Calculated properties

formula  system  method  remark  armchair lattice parameter aac [angstrom]  lattice parameter (zigzag) [angstrom]  thickness measured from the bottom atomic plane to the top atomic plane [angstrom]  polar metal displacement (armchair direction) [angstrom]  in-plane P_2D [pC/m]  metal-ion effective charge averaged over its polar off-centering [e]
an SnS-type monolayer of SnSe  at +4% strain along the armchair axis with the other axis held, relaxed from a polar start  GGA-PBEsol  not checked against measurements  4.406  4.237  2.70  0.242  217  5.2